Calculated properties

crystal; case; functional; remark; result
the gas-phase reaction AlH2(NEtMe) → AlH + HNEtMe; -; ωB97M-V//PBE0-D3(BJ); "not checked against measurements; the program warned about an electronic state"; "single-step barrier height in enthalpy at 298 K 285.3 kJ/mol; ΔG^‡ for one step at 298 K, 1 bar 286 kJ/mol; ΔG^‡ for one step at 500 K, 1 bar 287 kJ/mol; ΔG^‡ for one step at 700 K, 1 bar 288 kJ/mol"
gas-phase reaction SiH(CH3)3 → Si(CH3)2 + CH4; -; RPBE//PBE0-D3(BJ); the same calculation in ωB97M-V missed its lab check on main-group barriers; activation enthalpy of an individual reaction step at 298 K 281.0 kJ/mol
the gas-phase reaction Hf(NHMe)4 → HfH(NHMe)3 + HN=CH2; -; ωB97M-V//PBE0-D3(BJ); "not checked against measurements; the saddle lies below the separated products"; "single-step barrier height in enthalpy at 298 K 167.1 kJ/mol; ΔG^‡ for one step at 298 K, 1 bar 175 kJ/mol; ΔG^‡ for one step at 500 K, 1 bar 178 kJ/mol; ΔG^‡ for one step at 700 K, 1 bar 181 kJ/mol"
the gas-phase reaction SiH3(NsBu2) + HF → SiH2F(NsBu2) + H2; -; ωB97M-V//PBE0-D3(BJ); "not checked against measurements; the barrier from the reactants' complex may be much higher"; "one-step activation enthalpy at 298 K relative to the separated reactants 105.7 kJ/mol; Gibbs free energy of activation at 298 K and 1 bar (one step, relative to separated reactants) 151 kJ/mol; Gibbs free energy of activation at 500 K and 1 bar (one step, relative to separated reactants) 182 kJ/mol; Gibbs free energy of activation at 700 K and 1 bar (one step, relative to separated reactants) 213 kJ/mol"
addition channel of the gas-phase MoO₂F₂ + H₂ reaction leading to Mo(OH)₂F₂; -; CCSD(T)//ωB97X-D3(BJ); "not checked against measurements; its basis overbinds saddles with such heavy atoms, so the barrier is probably too low"; activation enthalpy at 298 K relative to the separated reactants on the singlet surface 200.5 kJ/mol
protolytic elimination of HCl from TaCl₅ + HCOOH to form Ta(HCOO)Cl₄ in the gas phase; -; PW6B95-D3(BJ)//ωB97X-D3(BJ); the same calculation in ωB97M-V missed its lab check on activation energies; activation enthalpy at 298 K relative to the separated reactants on the singlet surface -0.1 kJ/mol
gas-phase reaction PH2(OEt) → PH + EtOH; -; ωB97M-V//PBE0-D3(BJ); "not checked against measurements; the products need a change of spin"; "single-step barrier height in enthalpy at 298 K 266.1 kJ/mol; ΔG^‡ for one step at 298 K, 1 bar 264 kJ/mol; ΔG^‡ for one step at 500 K, 1 bar 262 kJ/mol; ΔG^‡ for one step at 700 K, 1 bar 260 kJ/mol"
gas-phase reaction AlH(CH3)2 → Al(CH3) + CH4; -; ωB97M-V//PBE0-D3(BJ); this method missed its lab check on main-group barriers; activation enthalpy of an individual reaction step at 298 K 313.5 kJ/mol
the gas-phase reaction Zn(OiPr)2 → ZnH(OiPr) + Me2CO; -; ωB97M(2)//PBE0-D3(BJ); not checked against measurements; single-step barrier height in enthalpy at 298 K 137.3 kJ/mol
gas-phase reaction BiH2(OH) → BiH + H2O; -; PBE0-D3(BJ); "not checked against measurements; the products need a change of spin"; "single-step barrier height in enthalpy at 298 K 149.8 kJ/mol; single-step entropy of activation, ΔS‡, at 298 K and 1 bar 2 J/(mol K)"
gas-phase reaction BiH2(NMe2) → BiH + HNMe2; -; CCSD(T)//PBE0-D3(BJ); "not checked against measurements; the products need a change of spin"; single-step barrier height in enthalpy at 298 K 130.2 kJ/mol
gas-phase reaction GeMe3(StBu) → GeMe3(SH) + Me2C=CH2; -; ωB97M(2)//PBE0-D3(BJ); not checked against measurements; single-step barrier height in enthalpy at 298 K 246.8 kJ/mol
gas-phase reaction between BBr₃ and SiH₃ yielding BBr₂ and SiH₃Br by abstraction; -; CCSD(T)//ωB97X-D3(BJ); "the same calculation in ωB97M-V missed its lab check on activation energies; its basis overbinds saddles with such heavy atoms, so the barrier is probably too low"; activation enthalpy at 298 K relative to the separated reactants on the doublet surface 30.6 kJ/mol
gas-phase reaction Mo(OtBu)6 + NH3 → Mo(NH2)(OtBu)5 + tBuOH; -; r²SCAN-D4//PBE0-D3(BJ); "not checked against measurements; the barrier from the reactants' complex may be much higher"; one-step activation enthalpy at 298 K relative to the separated reactants 172.3 kJ/mol
gas-phase reaction Hf(N(CH3)2)4 + cyclo[NHSiH2NHSiH2] → Hf(cyclo[NSiH2NHSiH2])(N(CH3)2)3 + HN(CH3)2; "second reactant: a molecular model of a silazane ring of two Si; surface modeled: silicon nitride"; PBE0-D3(BJ)//ωB97X-D3(BJ); "not checked against measurements; a structure keeps a stray imaginary mode"; activation enthalpy at 298 K relative to the separated reactants on the singlet surface -16.7 kJ/mol
gas-phase reaction Sc(Me-amd)Cp2 → Sc(CH3)Cp2 + CH3NCNCH3; Me-amd: N,N'-dimethylacetamidinate; rev-vdW-DF2//PBE0-D3(BJ); "the same calculation in ωB97M-V missed its lab check on main-group barriers; the saddle lies below the separated products; a bond opens before this saddle, over an unknown barrier"; activation enthalpy of an individual reaction step at 298 K 219.4 kJ/mol
gas-phase reaction MoF6 + H2O → MoF5(OH) + HF; -; ωB97M(2)//PBE0-D3(BJ); "not checked against measurements; the barrier from the reactants' complex may be much higher"; one-step activation enthalpy at 298 K relative to the separated reactants 67.7 kJ/mol
gas-phase reaction AlMe2(NEt2) → AlHMe2 + EtN=CHMe; -; ωB97M-V//PBE0-D3(BJ); "not checked against measurements; the saddle lies below the separated products"; "single-step barrier height in enthalpy at 298 K 141.0 kJ/mol; ΔG^‡ for one step at 298 K, 1 bar 145 kJ/mol; ΔG^‡ for one step at 500 K, 1 bar 145 kJ/mol; ΔG^‡ for one step at 700 K, 1 bar 145 kJ/mol"
gas-phase reaction SnCl3(OtBu) → SnCl3(OH) + Me2C=CH2; -; r²SCAN-D4//PBE0-D3(BJ); not checked against measurements; single-step barrier height in enthalpy at 298 K 186.1 kJ/mol
addition channel of the gas-phase MoOF₄ + H₂ reaction leading to MoH(OH)F₄; -; CCSD(T)//ωB97X-D3(BJ); "not checked against measurements; its basis overbinds saddles with such heavy atoms, so the barrier is probably too low"; activation enthalpy at 298 K relative to the separated reactants on the singlet surface 234.0 kJ/mol
gas-phase reaction AlCl2(OiPr) → AlCl2(OH) + propene; -; ωB97M(2)//PBE0-D3(BJ); not checked against measurements; single-step barrier height in enthalpy at 298 K 246.8 kJ/mol
the gas-phase reaction SiMe3(OEt) + HF → SiMe2F(OEt) + CH4; -; PBE0-D3(BJ); "not checked against measurements; the barrier from the reactants' complex may be much higher"; "one-step activation enthalpy at 298 K relative to the separated reactants 120.7 kJ/mol; activation entropy at 298 K and 1 bar for a single step, relative to separated reactants -153 J/(mol K)"
gas-phase reaction BH2(NiPr2) → BH + HNiPr2; -; r²SCAN-D4//PBE0-D3(BJ); "not checked against measurements; the saddle lies below the separated products; the program warned about an electronic state"; single-step barrier height in enthalpy at 298 K 426.7 kJ/mol
gas-phase reaction Sb(OiPr)3 + H2O → Sb(OH)(OiPr)2 + iPrOH; -; ωB97M-V//PBE0-D3(BJ); "not checked against measurements; the barrier from the reactants' complex may be much higher"; "one-step activation enthalpy at 298 K relative to the separated reactants 32.7 kJ/mol; Gibbs free energy of activation at 298 K and 1 bar (one step, relative to separated reactants) 82 kJ/mol; Gibbs free energy of activation at 500 K and 1 bar (one step, relative to separated reactants) 115 kJ/mol; Gibbs free energy of activation at 700 K and 1 bar (one step, relative to separated reactants) 148 kJ/mol"
gas-phase reaction HF + Si(NH2)4 → NH3 + SiF(NH2)3; "second reactant: a molecular model of an amino group; surface modeled: silicon nitride"; PW6B95-D3(BJ)//ωB97X-D3(BJ); "not checked against measurements; part of the path wasn't followed, so the barrier may be higher"; activation enthalpy at 298 K relative to the separated reactants on the singlet surface -1.3 kJ/mol
the gas-phase reaction P(OMe)3 + H2O → P(OH)(OMe)2 + MeOH; -; r²SCAN-D4//PBE0-D3(BJ); "not checked against measurements; the barrier from the reactants' complex may be much higher"; one-step activation enthalpy at 298 K relative to the separated reactants 137.3 kJ/mol
the gas-phase abstraction InCl3 + CH3 → InCl2 + CH3Cl; -; r²SCAN-D4//ωB97X-D3(BJ); the same calculation in ωB97M-V missed its lab check on activation energies; activation enthalpy at 298 K relative to the separated reactants on the doublet surface 35.2 kJ/mol
gas-phase reaction GeEtCl3 → GeHCl3 + C2H4; -; r²SCAN-D4//PBE0-D3(BJ); not checked against measurements; single-step barrier height in enthalpy at 298 K 345.8 kJ/mol
Rh(CH₂CHCH₂)(CO)₂ + H₂O → RhH(CH₂CHCH₂)(OH)(CO)₂ (gas phase, oxidative addition); -; PBE0-D3(BJ)//ωB97X-D3(BJ); the same calculation in ωB97M-V missed its lab check on activation energies; activation enthalpy at 298 K relative to the separated reactants on the singlet surface 173.9 kJ/mol
gas-phase reaction Al(CH3)3 + cyclo[OSiH2OSiH2OSiH2] → Al(OSiH2OSiH2OSiH2CH3)(CH3)2; "second reactant: a molecular model of a siloxane ring of three Si; surface modeled: silica"; PW6B95-D3(BJ)//ωB97X-D3(BJ); not checked against measurements; activation enthalpy at 298 K relative to the separated reactants on the singlet surface 17.4 kJ/mol
the gas-phase reaction Ru(chd)(CO)2 + SiH3NHSiH3 → RuH(N(SiH3)2)(chd)(CO)2; "second reactant: a molecular model of an imide bridge; surface modeled: silicon nitride; chd: 1,3-cyclohexadiene"; PBE0-D3(BJ)//ωB97X-D3(BJ); "not checked against measurements; part of the path wasn't followed, so the barrier may be higher"; activation enthalpy at 298 K relative to the separated reactants on the singlet surface 57.4 kJ/mol
the gas-phase reaction Al(CH3CH(CH2)CH3)2Cp → Al(CH3CH(CH2)CH3)(CH3)Cp + CH3CHCH2; -; RPBE//PBE0-D3(BJ); "the same calculation in ωB97M-V missed its lab check on main-group barriers; a bond opens before this saddle, over an unknown barrier"; activation enthalpy of an individual reaction step at 298 K 158.3 kJ/mol